First-principles data

| crystal | space group | system | method | remark | result |
|---|---|---|---|---|---|
| Ru2Al3 | I4/mmm | Au migration by the vacancy mechanism, on Ru's site, paired with a vacancy of Ru | RPBE on r2SCAN geometries | not checked against measurements; an upper bound; activation energies built on it missed their lab check | migration barrier (within the (001) plane) 3.17 eV; upper bound on the migration barrier (in all three dimensions) 6.27 eV; top of the highest hop in which the guest moves (above the lowest guest-vacancy pair) 2.22 eV |
| lone Ta atom adsorbed on Ti(0001) with both in-plane lattice constants expanded by 3% | - | - | PBEsol | functionals disagree on its spin | distance to the nearest Ti atom (at its lowest site) 2.36 Å; height above the clean surface's outermost atom (at its lowest site) 1.66 Å; magnitude of its Hirshfeld spin moment (at its lowest site) 0.22 μB |
| NH2NH on N(CH3)2-precovered Mo(321) (3.6 N(CH3)2/nm²) | - | supercell area of 1.11 nm² | optB88-vdW//rev-vdW-DF2 | the same calculation in rev-vdW-DF2 missed its lab check on clean surfaces | formation energy (against NH3(g) and H2(g)) 0.08 eV; change in adsorption energy from the clean surface (positive if weaker) 0.44 eV |
| antipolar Pbca phase of Hf0.5Zr0.5O2 with Ca substituted on 6.25% of the cation sites and 3.12% of the O sites vacant for charge compensation | - | Hf15Zr15Ca2O62 SQS supercell, one configuration, matched to the polar phase's (111) plane at -2% biaxial strain, own lowest-energy orientation | r2SCAN+rVV10 | - | effective coordination number of Ca 6.1; mean bond length of Ca 2.321 Å; effective coordination number of Hf 6.6; mean bond length of Hf 2.112 Å; effective coordination number of Zr 6.6; mean bond length of Zr 2.130 Å |
| freestanding (-111)-oriented monoclinic Hf0.5Zr0.5O2 (P21/c) thin film with a thickness of 6 cation layers | - | Hf and Zr in alternate planes, bare, doped with 1 La for Hf and 1 F for O per 44 Å² cell, dopants in the second cation layer | r2SCAN on r2SCAN+rVV10 geometries | the same calculation in r2SCAN+rVV10 missed its lab check | segregation energy from the film's middle (negative if favorable) -0.029 eV per La |
| gaseous ZnH(OH) | - | name: hydrido(hydroxo)zinc | binary-encounter-Bethe (BEB) theory on G0W0 levels//ωB97X-D3(BJ) | not checked against measurements | total electron-impact ionization cross section at 12 eV 0.0934 Å²; total electron-impact ionization cross section at 15 eV 0.671 Å²; total electron-impact ionization cross section at 20 eV 1.71 Å²; total electron-impact ionization cross section at 30 eV 3.29 Å²; total electron-impact ionization cross section at 50 eV 4.81 Å²; total electron-impact ionization cross section at 70 eV 5.34 Å² |
| Ba-substituted polar orthorhombic Hf0.5Zr0.5O2 with Ba on 3.12% of cation sites and 1.56% of the O sites vacant to compensate it | - | Zr16Hf15BaO63 SQS supercell, one configuration, matched to the polar phase's (111) plane at -1% biaxial strain, own lowest-energy orientation | r2SCAN+rVV10 | not checked against measurements | energy relative to the polar Pca21 film 0.0 meV per formula unit |
| reaction Ru(cymene)(tmm)* → Ru(cymene)* + tmm* on Ru(0001) precovered with 7.5 NH per nm² | - | 1.59 nm² cell, cymene: p-cymene, tmm: trimethylenemethane | optB88-vdW//rev-vdW-DF2 | the same calculation in rev-vdW-DF2 missed its lab check on clean surfaces' barriers; the layer has a lower arrangement that the search missed; the layer rearranges into a lower form than its reference; the clean surface's value is doubtful; only an estimate, as no saddle converged; it binds differently on the clean surface | energy of the transition state less that on the clean surface, both relative to the gas 1.70 eV |
| near-interfacial H_i defect in an a-La2O3/a-SiO2 stack | - | inside the amorphous La2O3 film, 4.0 Å off interface 1, +1 state bonded to 1 lanthanum and 1 oxygen, -1 state bonded to 3 lanthanum | TASK | one site in one model; a metastable level in HSE06; the H stays a proton, with its electrons on the stack's own atoms; a charge may be bound only by the small cell; the same calculation in HSE06 missed its lab check | transition level above valence band of amorphous La2O3 (+1/0) 3.83 eV |
| sublimation of Pt2(CO)2Cl4 | - | molecular crystal, SG P42/m, 2 f.u./primitive cell | r2SCAN-D4//rev-vdW-DF2 | the same calculation in rev-vdW-DF2 missed its lab check on differences between like compounds | static sublimation energy (no vibrations) 79.7 kJ/mol; sublimation enthalpy at 298 K 74.9 kJ/mol; D4 dispersion part of the static sublimation energy 59.1 kJ/mol |
| a-SiO_x with x = 1.5 (simulation cell: Si44O66) | - | reaction Si-O + HCl → Si-Cl + H-O of one molecule with one Si-O bond, at one 1.66 Å bond picked for a low transition state, with the attacked Si bonded to 3 O and 1 Si, and the leaving O to 2 Si at an angle of 121° to the bond, at the transition state | r2SCAN+rVV10 | the glass is a bond-switching model; a higher saddle may lie on the way | Bader charge of the attacked Si 2.05 e; Bader charge of the leaving O -1.46 e; Bader charge of the molecule's Cl -0.75 e; Bader charge of the transferred H 0.65 e |
| InP | - | phosphorus vacancy paired with substitutional nitrogen on the phosphorus site (V_P–N_P), most stable configuration of each charge state | HSE06 | - | lowest principal value of the elastic dipole (positive if it expands the crystal) (charge +1, Fermi level at the valence band top) -19.4 eV; middle principal value of the elastic dipole (positive if it expands the crystal) (charge +1, Fermi level at the valence band top) -13.1 eV; highest principal value of the elastic dipole (positive if it expands the crystal) (charge +1, Fermi level at the valence band top) -8.8 eV |
| fluorinated m-HfO2(-111) at a coverage of 18.3 F atoms nm⁻² | - | surface F atom (bonded to Hf; 0.5 Å below the adsorbate-free surface's top heavy atom) beside intact adsorbed HNMe2, at a coverage of 0.76/nm² | PBEsol ΔSCF on r2SCAN+rVV10 geometries | its lab check passed, but had no case like this; the surface is metastable, as it has a lower form; a bond of the surface opens | core-level F 1s binding energy (from the vacuum level of the adsorbate-free surface, calibrated to one measured line) 691.06 eV |
| bare h-La2O3(0001) | - | surface O atom (bonded to 4 La; 1.1 Å below the adsorbate-free surface's top heavy atom) beside reacted H2S (split into SH (on La) and H (on O)), at a coverage of 0.83/nm² | PBEsol ΔSCF on r2SCAN+rVV10 geometries | its lab check passed, but had no case like this; other products may be lower; a little less sure, as it converged slowly | core-level O 1s binding energy (from the vacuum level of the adsorbate-free surface, calibrated to one measured line) 533.20 eV |
| reaction Sc(Me-amd)Cp2* → Sc(cyclo[CCHCHCHCH])(Me-amd)(Cp)* + H* on Al/Sc-terminated Al3Sc(111) precovered with 15.3 Al per nm² | - | 2.03 nm² cell, Me-amd: N,N'-dimethylacetamidinate | harmonic transition-state theory on RPBE//rev-vdW-DF2 | the surface itself rearranges; the layer rearranges into a higher form than its reference, and a lower one may exist; the barrier may be too low, as DFT didn't follow the whole path; only an estimate, as no saddle converged; may be too fast, as any rise to the separated fragments isn't counted | log10 of the reaction probability per collision from the gas (300 °C) -18.9 |
| diffusion of the pair of substitutional Al and a vacancy on Si sites in bulk MnP-type NiSi | - | - | RPBE | not checked against measurements | migration barrier 1.34 eV |